Crystal & Space group & Case & Functional & Remark & Electron affinity (EA) [eV] \\
\hline
Sb2SeTe2 & - & neutral Te vacancy in a sheet, 35-atom cell & LAK & doubtful & 4.1 \\
GeSb$_{2}$S$_{2}$Te$_{2}$ & R3m, No. 160 & 2D sheet, layer number N = 1 & rVV10 & doubtful & 6.0 \\
Sr$_{2}$PdO$_{3}$(001) slab & Immm, No. 71 & film 19.1 angstroms in thickness & DFT (PBEsol) & - & 2.6 \\
Mg$_{2}$H$_{2}$O$_{3}$ & P$\bar{3}$m1, No. 164 & 2D sheet, 3-layer stack & PBE0@PBE & - & 0.5 \\
InGaSe2 & R3m & sheet, 1 layer & HSE06 hybrid DFT & doubtful & 4.1 \\
WSTe & R3m, No. 160 & 2D sheet, 2-layer stack & DFT-LDA & doubtful & 5.8 \\
gallium arsenide (GaAs) & - & (10$\bar{1}$0) surface slab, roughly 10 Å in thickness, outermost As sites occupied by Sb & DFT-LDA & - & 4.1 \\
WSeTe & P63mc & sheet, 3 layers & DFT-LDA & doubtful & 5.6 \\